Computed values

When VPtSe3Te in Cm (+3% biaxial strain in the (100) plane) is calculated with r²SCAN+D3(BJ), the net magnetization is 0.17 μB/atom.
We ran rMS-RPBEl on Ge2HfNiPd2 in P-4m2 and found that its density of states within about 0.2 eV of the Fermi energy is 0.665 states/eV per atom.
We ran GAM on Ga6AlAsSb6 in Imm2 and found that its formation energy is -0.11 eV atom⁻¹.
We ran HSE06 hybrid DFT on cubic perovskite F3NiTl in Pm-3m ((110) biaxial strain, ε = -1%) (remark: doubtful: the result may have an error that comes from the set-up or the analysis) and found that its maximum local spin moment is 1.796 Bohr magnetons.
When AgCuIr4 in Amm2 is calculated with r2SCAN meta-GGA, the bulk modulus K is 257 GPa.
We ran vdW-DF2 on Ag2Au4Y in I4/mmm ((001) biaxial strain, ε = +1%) and found that its density of states within about 0.2 eV of the Fermi energy is 0.492 states/eV per atom.
When Au3Ta in Pm-3m is calculated with RPA@r²SCAN, the formation energy is 0.33 eV atom⁻¹.
We ran DFT (PBEsol) on CaTiPb2O6 in P4mm and found that its electron band mass is 0.39 m₀.
We ran r2SCAN meta-GGA on silver gallium disulfide in Amm2 (at the lattice parameters of AgInS2) and found that its nearest-neighbor distance averaged over all atoms is 2.387 Å and its average Ga-site bond length (4 nearest neighbors) is 2.433 Å.
When CdCr2O6V in R3 is calculated with DFT (PBEsol), the density of states within about 0.2 eV of the Fermi energy is 0.498 states/eV per atom, the electron spin polarization in an energy window around E_F is 99.99 % and the maximum local spin moment is 2.507 Bohr magnetons.
We ran r2SCAN meta-GGA on Ge7La4Ni6Rh2Si in I-42m and found that its crystal density is 7.931 g/cm³, its nearest-neighbor distance averaged over all atoms is 2.570 Å, its a-axis lattice constant is 5.909 Å, its unit cell dimension c is 19.79 Å and its average Rh-site bond length (4 nearest neighbors) is 2.466 Å.
When Mn5Pt in Cmmm is calculated with LDA (VWN), the density of states within about 0.4 eV of the Fermi energy is 1.110 states/eV per atom and the maximum local spin moment is 2.206 Bohr magnetons.